Within r²SCAN, Ni2PtZn [I-4m2, no. 119] is found to have an average DOS within approximately ±0.2 eV of the Fermi level of 0.728 states/eV per atom, an average Fermi velocity of 3.150 10⁵ m/s, a spin polarisation in the vicinity of the Fermi level of -64.69 % and a largest local magnetic moment (spin contribution) of 0.866 μ_B.

Within r²SCAN, Ga3In2P4Sb [Imm2, no. 44] is found to have a crystallographic density D_x of 4.741 g cm⁻³, a mean nearest-neighbor separation of 2.465 Å, an a-axis length of 4.054 Å, a lattice constant b of 4.077 Å, a unit-cell parameter c of 29.01 Å and an average distance from the P site to its 4 nearest neighbors of 2.459 Å.

Within HISS, BaAgGaSn2 [I4mm] is found to have a theoretical band gap of 0.0 eV.

Within PET-MAD-S 1.6 (machine-learned potential), Cs4Li4Te3S [I4mm] is found to have a ΔH_f of -1.3 eV atom⁻¹.